Q: What does HISS give for fluorine substituting for oxygen in amorphous indium gallium zinc oxide (In:Ga:Zn = 1:3:2) (on O site, pre-defect bond distances 1.82 Å to Ga and 1.99/2.00/2.02 Å to Zn) (remark: a learned potential made the glass; not checked against measurements; one site in one model)?
A: The Fermi level, counted upwards from the conduction band minimum, at which the ion takes two electrons and parts into a neutral O vacancy and a distant ion (charge +1) is 0.11 eV.

Q: What does r2SCAN ΔSCF on r2SCAN+rVV10 geometries give for a C atom (bonded to 3 H and Al) of intact adsorbed AlMe2Cl on (0001)-oriented AlN with three-quarters of a monolayer of fluorine atoms, referenced to the topmost aluminum layer (adsorption density 1.00 nm⁻²) (remark: its lab check passed, but had no case like this; the slab has an unscreened polarization field; the slab's own field lowers the top's lines by roughly 0.55 eV against the substrate's; at best metastable, as a reacted form is lower; a bond of the surface opens)?
A: The C 1s BE (vs. E_vac of the adsorbate-free surface, one-point calibration to experiment) is 289.55 eV.

Q: What does r2SCAN give for a Zn atom (bonded to 3 O; 3.08 Å from the defect) at interstitial H (charge +1; as a hydroxyl; nearest metals Zn at 2.4 Å, Zn at 2.4 Å, In at 2.5 Å, In at 2.6 Å and In at 2.7 Å) in non-crystalline In–Ga–Zn oxide with [In]:[Ga]:[Zn] = 2:1:3 (remark: not checked against measurements; a learned potential made the glass; without the cell's charged background, about 0.2 eV higher per unit of positive charge; with the core hole its sign may differ)?
A: The initial-state zinc 1s core-electron binding energy minus its mean value in the film without defects is 0.72 eV and the defect-induced initial-state shift in the Zn 1s binding energy of the same atom is -0.02 eV.

Task: estimate the PW6B95-D3(BJ)//ωB97X-D3(BJ) result for the product complex of the gas-phase ligand exchange Mo((CH3)3CN)2(N(CH3)2)2 + BH3 → MoH((CH3)3CN)2(N(CH3)2) + BH2N(CH3)2 (singlet spin state) (remark: not checked against measurements).
Answer: enthalpy relative to the separated reactants at 298 K -209.3 kJ mol⁻¹

Q: What does r2SCAN+rVV10 give for one V atom on free-standing monolayer GaS with one S vacancy in the upper face (where it lands from above) (remark: this method missed its lab check)?
A: The out-of-plane position relative to the sheet centre plane is 2.77 Å.

Task: estimate the LAK ΔSCF on r2SCAN geometries result for an O atom (neighbours Zn at 1.95 Å (which has 4 O), Ga at 2.02 Å (4 O), In at 2.18 Å (5 O), Zn at 2.23 Å (4 O); 2.81 Å from the defect) at an O vacancy holding one H (charge +1; as H on metal; the missing O was bonded to 1 Ga and 3 Zn; nearest metals Zn at 2.0 Å, Zn at 2.2 Å, Ga at 2.3 Å, Zn at 2.7 Å and Zn at 3.3 Å) in amorphous In-Ga-Zn oxide (In:Ga:Zn = 2:1:2) (remark: not checked against measurements; a learned potential made the glass; without the cell's charged background, about 0.2 eV higher per unit of positive charge).
Answer: XPS chemical shift ΔE_b of the O 1s level relative to its mean in the defect-free film 0.77 eV

Task: estimate the r2SCAN+rVV10//rev-vdW-DF2 result for the Langmuir–Hinshelwood step WF6* + AlH3* → WF5* + AlH3F* on W(110) (remark: this method puts whole depositions too far uphill; an adsorbed state has a lower form, perhaps behind a barrier).
Answer: reaction energy E_rxn, non-interacting separate adsorbates -3.14 eV

Q: What does optB86b-vdW give for a sliding vdW heterobilayer (top layer CdCl2, bottom layer HfSe2, 0° twist, initial stacking AbC AbC, final stacking AbC BcA) (stacking sequence read from the bottom up, capital letters denote anions, lattice-matched by strain) (remark: not checked against measurements)?
A: The lattice parameter is 3.757 Å, the change in the electrostatic potential rise from the vacuum below to the vacuum above is -37.9 mV and the half the magnitude of the change in 2D out-of-plane polarization on switching is 0.168 pC/m.

Q: What does r2SCAN give for interstitial B atom in the vicinity of the SiO2/Si3N4 interface (1.1 Å into the amorphous Si3N4 from interface 2, bonded to 1 N + 2 O at charge +3, bonded to 1 N + 1 O + 1 Si at charge -1) (remark: one site in one model; a metastable level in HSE06; includes a wider rearrangement of the stack; the same calculation in HSE06 missed its lab check)?
A: The +1/0 CTL referenced to the VBM of amorphous Si3N4 is 2.07 eV.

Task: estimate the ωB97M-V/SMD//B3LYP-D4 with no outer waters result for aqueous-phase [Cu(H2PO4)2(H2O)]− (trigonal planar, singlet, ligand bound by 2 phosphoryl O, protonated at phosphoryl O ×4; ligand, in any protonation state: phosphate).
Answer: IAO partial charge of Cu 0.74 e, ⟨q_IAO(H2PO4)⟩ per ligand -0.90 e, total IAO partial charge of the H₂O ligand 0.06 e and max q_IAO(H) 0.435 e

Task: estimate the HSE06 ΔSCF on r2SCAN+rVV10 geometries result for a surface Hf atom (bonded to 6 O, and to Cl of the adsorbate; 1.9 Å below the adsorbate-free surface's top heavy atom; one of 2 alike) beside intact adsorbed WCl6 on hydroxylated (-111) surface of monoclinic HfO2 with 2.3 terminal and 2.3 bridging OH groups per nm² (adsorption density 0.76 nm⁻²) (remark: its lab check passed, but had no case like this; its calibration, in a metal, may not carry over; at best metastable, as a reacted form is lower; a bond of the surface opens; less sure for a transition metal in a compound).
Answer: Hf 4f7/2 BE (vs. E_vac of the adsorbate-free surface, one-point calibration to experiment) 21.43 eV

Q: What does binary-encounter-Bethe (BEB) theory on Hartree-Fock orbitals with an ωB97M-V threshold give for gaseous AlCl2(hmds) (name: (bis(trimethylsilyl)amido)dichloroaluminium) (remark: not checked against measurements)?
A: The σ_ion (total, electron impact, 10 eV) is 0.136 Å², the σ_ion (total, electron impact, 12 eV) is 0.491 Å², the σ_ion (total, electron impact, 15 eV) is 3.03 Å², the σ_ion (total, electron impact, 20 eV) is 10.9 Å², the σ_ion (total, electron impact, 30 eV) is 22.0 Å² and the σ_ion (total, electron impact, 50 eV) is 31.0 Å².

Task: estimate the LC-ωPBE-D3(BJ)/SMD//B3LYP-D4 result for Zn-O bond cleavage in Zn(OH)(H2O)2-OGa(OH)2(H2O) (a cluster model for In, Ga, Zn or Sn oxides such as IGZO or ITO) by HF2⁻ in aqueous solution (explicit solvation by 3 further H2O, 1 mol dm⁻³ etchant, mechanism in which the metal first coordinates the new ligand) (remark: this method missed its lab check; includes the metal's uptake of water; the metal may hold too few waters; forms with a further bridge, which can be much lower, were left out).
Answer: complexation free energy at 25 °C (reactant complex minus separated reactants) -10.1 kJ mol⁻¹, ΔG(INT1) at 25 °C relative to separated reactants (scissile bond intact, incoming non-water ligand coordinated to the metal) -18.5 kJ mol⁻¹, Gibbs energy of the Zn–F bond-forming transition state (TS2) at 25 °C measured from the reactants at infinite separation -2.8 kJ mol⁻¹ and ΔG(separated reactants → Int2) at 25 °C, with the bond still intact and a new ligand other than water on the metal -20.2 kJ mol⁻¹

Task: estimate the RPBE//r2SCAN+rVV10 result for the ligand transfer F* + HI → I* + HF, which hands I to a top Ga atom (originally bonded to 5 F) on fivefold site on the (01-12) surface of GaF3 (A = 2.01 nm² per surface cell) (remark: not checked against measurements; the product has a lower form).
Answer: reaction energy ΔE = E(separated products) − E(separated reactants) 0.72 eV and desorption energy (E_des) of the gas-phase product 0.21 eV

Task: estimate the PBEsol on HSE06+D3(BJ) geometries result for an O dangling bond (backed by one Hf) (charge -1; 2.0 Å into the amorphous HfO2 from the interface; nearest its centre are O at 0.0 Å, Hf at 1.9 Å and Hf at 2.1 Å) in a stack of amorphous HfO2/monolayer WS2 stack (remark: atoms' shifts narrowly missed their lab check; one small model of the interface).
Answer: defect-induced O 1s BE shift in the initial-state approximation (one atom, 0.0 Å from the defect center) -0.71 eV, defect-induced Hf 4f BE shift in the initial-state approximation (one atom, 1.9 Å from the defect center) -0.38 eV, defect-induced Hf 4f BE shift in the initial-state approximation (one atom, 2.1 Å from the defect center) -0.15 eV, defect-induced O 1s XPS binding energy shift in the initial-state approximation for the one atom of the lower-valued of 2 types located 2.6 Å from the center of the defect -0.72 eV, initial-state O 1s BE shift due to the defect for the atom with the higher of 2 distinct values 2.6 Å from its center -0.41 eV and change in O 1s binding energy on introducing the defect (initial-state model, 2-atom average at 2.7 Å from the defect centre) -0.22 eV

Q: What does r2SCAN give for an In atom (bonded to 5 O; to 6 O without the defect; 2.59 Å from the defect) at an O vacancy (charge 0; the missing O was bonded to 2 In and 1 Ga; nearest metals Ga at 1.6 Å, In at 2.0 Å, In at 2.6 Å, In at 3.1 Å and In at 3.4 Å) in a-In-Ga-O (cation ratio In:Ga = 2:1) (remark: such values missed their lab check, which had only other elements; a learned potential made the glass; the sign means little, as η is near 1)?
A: The ¹¹⁵In quadrupole coupling C_Q (eQV_zz/h) is 176 MHz and the EFG asymmetry parameter η is 0.96.

Task: estimate the RPBE + harmonic transition-state theory on rescaled r2SCAN geometries and vibrations result for carbon hopping between interstitial positions in RuO2 (P42/mnm, tetragonal) (along [001], the fastest diffusion direction) (remark: not checked against measurements; run without spin, though r2SCAN would give the crystal moments; one hop wasn't confirmed by a DFT saddle, so a barrier may be higher; most of the impurity would be trapped at vacancies, so a measured diffusivity would be lower).
Answer: common logarithm of the diffusion constant in m² s⁻¹ at 100 °C -18.5, common logarithm of the diffusion constant in m² s⁻¹ at 400 °C -13.4, common logarithm of the diffusion constant in m² s⁻¹ at 800 °C -11.0, Arrhenius activation energy E_a of diffusion at 400 °C 0.86 eV and log10 of the diffusion pre-exponential factor D_0 (m²/s) at 400 °C -7.0

Task: estimate the HSE06-D3(BJ)//r2SCAN+rVV10 result for the etch step (*Ge)2(*GeH)GeI + I(g) → (*Ge)2GeI2 + *GeH• (I• breaking the Ge-Ge dimer bond) on Ge(100)-(2×1) surface with every surface dimer terminated by one H per atom (A = 1.28 nm² per surface cell) (remark: not checked against measurements; its electronic state is in doubt; the radical is already chemically bound; without the halogen atom's spin-orbit coupling).
Answer: energy of adsorption before the reaction step (negative if bound) -0.79 eV

Q: What does HSE06 give for C on O's site next to C on O's site in monoclinic ZrO2 (P21/c) (charge -1, spin 1/2, on the O site with 4 Zr at a mean 2.21 Å and the O site with 3 Zr at a mean 2.09 Å, about C1 symmetry, nucleus: Zr with 6 O at 2.08 to 2.29 Å and 1 C at 2.38 Å, 3.72 Å from the atom with the most spin) (remark: hardly checked against measurements for such a metal; this charge is never the stable one; the orbital term is left out, and may be large; the isotropic part lacks core polarization)?
A: The anisotropic component (A∥ − A_iso)/2 of the ⁹¹Zr hyperfine tensor is -4.79 MHz.

Q: What does PBEsol on HSE06 geometries give for gallium-site potassium (K_Ga) in wurtzite GaN (P63mc, hexagonal) (charge -1, spin 1/2, about Cs symmetry, nucleus: Ga with 4 N at 1.93 to 1.96 Å, 1.96 Å from the atom with the most spin) (remark: the isotropic part lacks core polarization)?
A: The isotropic hyperfine parameter a(⁶⁹Ga) is -59.7 MHz and the ⁶⁹Ga anisotropic hyperfine parameter b (A∥ = a + 2b) is -2.13 MHz.

Task: estimate the DD-PBE0 result for substitutional F on the O site in amorphous In-Ga-O (In:Ga = 1:5) (in place of an O atom that was bonded to four Ga atoms at 1.89, 1.93, 2.06 and 2.28 Å) (remark: a learned potential made the glass; not checked against measurements; one site in one model; includes a lasting rearrangement of the glass).
Answer: Fermi level, counted upwards from the conduction band minimum, at which the ion takes two electrons and parts into a neutral O vacancy and a distant ion (charge +1) 0.18 eV

Q: What does r2SCAN+rVV10 on rev-vdW-DF2 geometries give for an ordered monolayer of the alcohol C10H5F17O (R-OH → RO* + ½ H2, R = 1H,1H,2H,2H-perfluorodecyl) on unmodified nickel (111) (surface density 3.21 molecules per nm², 1 in each cell) (remark: not checked against measurements)?
A: The energy change per molecule on reaction of the gas with the uncoated surface (negative if energy is released) is -1.83 eV and the work function of the bare surface is 5.02 eV.

Q: What does HSE06 ΔSCF on r2SCAN+rVV10 geometries give for a Cl atom (bonded to Al of the surface; accepting 2 H bonds from O) of reacted SiCl4 (split into Cl3Si (on O) and Cl (on Al)) on hydroxylated (1-102) surface of α-Al2O3 with OH coverages of 4.1 nm⁻² (terminal) and 4.1 nm⁻² (bridging) (adsorption density 0.82 nm⁻²) (remark: its lab check passed, but had no case like this; other products may be lower)?
A: The Cl 2p3/2 BE (vs. E_vac of the adsorbate-free surface, one-point calibration to experiment) is 203.90 eV.

Task: estimate the HSE06 result for the gallium-sulfur pair (Ga_Si–S_O) in α-quartz SiO2 (charge 0, spin 1/2, about C1 symmetry, nucleus: O with 2 Si at 1.62 Å, 3.08 Å from the atom with the most spin).
Answer: ¹⁷O A-tensor eigenvalue of smallest magnitude -8.54 MHz, intermediate-magnitude principal value of the ¹⁷O hyperfine tensor -8.57 MHz, largest-magnitude principal value of the ¹⁷O hyperfine tensor -19.3 MHz and core spin-polarisation contribution to A_iso(¹⁷O) 2.61 MHz